First-principles data

With r2SCAN meta-GGA, we obtain for a CoSi contact on CdTe(001) an interface energy of 1.82 J/m².
With r2SCAN+rVV10, we obtain for As(0001)/ZnSnAs₂(101) (remark: this method failed a lab check: work of separation) a work of separation of 0.27 J/m².
Calculations on monoclinic HfO₂(111̄)/Ta(100) with r2SCAN+rVV10 (remark: this method missed its lab check) yield an electronic permittivity of the film along the normal of 4.52.
Calculations on AlN(112̄0)/tetragonal ZrO₂(100) with r2SCAN+rVV10 yield a work of separation of 1.85 J/m², a shortest distance across of 1.79 Å and an interface dipole of 1.39 eV.
Calculations on Ge(110)/cubic CdS(110) with r2SCAN+rVV10 with dielectric-dependent hybrid r2SCAN band edges (remark: this method missed its lab check) yield a conduction offset (film less substrate) of 0.08 eV. Measurements on the interface of Ge with CdS find a conduction band offset of 0 eV (in size, amorphous Ge on cleaved CdS, photoemission).
With r2SCAN+rVV10 with HSE06 band edges, we obtain for BaCl₂(001)/BeO(101̄0) a valence offset (film less substrate) of 0.50 eV and a conduction offset (film less substrate) of -2.84 eV.
Calculations on the Pt(111)–single-layer SnS interface with r2SCAN+rVV10 (remark: the sheet didn't stay whole) yield a unrelaxed work of separation of 1.933 J/m², a spacing of 2.332 Å, a work function of the contact of 5.897 eV and a change of vacuum level on adding the sheet of -1.734 eV.
With r2SCAN meta-GGA, we obtain for strontium in gold at 600 K a free energy of segregation to grain boundaries of -0.944 eV, a segregation energy at the deepest site of -1.184 eV and a volume added per dissolved atom of 14.754 Å³.
With r2SCAN meta-GGA, we obtain for a Ni₃Si/HfO₂ stack (remark: a learned potential made the glass) a work function of the parted electrode of 4.431 eV and a unrelaxed work of separation of 1.708 J/m².
Calculations on AlAs0.75P0.25/GaAs0.5625P0.4375 on In0.125Ga0.875P(001) with HSE06+SOC yield an electron barrier from the first layer into the second of 0.554 eV, a hole barrier from the first layer into the second of -0.470 eV, a theoretical first layer's gap of 1.795 eV and a theoretical second layer's gap of 1.879 eV.
With HSE06+SOC, we obtain for In₀.₀₆₂₅Al₀.₅₆₂₅Ga₀.₃₇₅Sb/CdS₀.₇₅Te₀.₂₅ on Zn₀.₉₃₇₅Mg₀.₀₆₂₅Te(110) a hole barrier from the first layer into the second of 1.300 eV, a theoretical first layer's gap of 1.158 eV and a theoretical second layer's gap of 1.351 eV.
Calculations on F-43m GaAs(110) on P-42m AgIn5Se8(001) with r2SCAN+rVV10 yield a work of separation of 0.28 J/m², a shortest distance across of 2.62 Å and an interface dipole of -0.56 eV.
Calculations on an Y contact on β-Ga₂O₃(001) with r2SCAN with HSE06 band edges (remark: this method failed its lab check) yield an electron barrier of -0.04 eV and a hole barrier of 4.23 eV.
With r2SCAN with HSE06 band edges, we obtain for AuCu on InAs(001) (remark: this method failed its lab check) an electron barrier of -0.35 eV and a hole barrier of 0.60 eV.
With HSE06+SOC, we obtain for AlAs/In₀.₃₇₅Al₀.₆₂₅P on AlAs₀.₈₁₂₅P₀.₁₈₇₅(001) an electron barrier from the first layer into the second of -0.047 eV, a hole barrier from the first layer into the second of 0.291 eV, a theoretical first layer's gap of 1.936 eV and a theoretical second layer's gap of 2.180 eV.
With r2SCAN meta-GGA, we obtain for a Ti contact on α-Ga₂O₃(0001) an interface energy of -5.29 J/m².